compound; space group; system; functional; calculated smallest direct gap [eV]
AgBiSeTe; #160; +1.2% (11-20) biaxial strain; HSE06@PBE; 1.507
CdSnF6; #148; +4.5% (0001) biaxial strain; PBEsol+D3(BJ); 3.681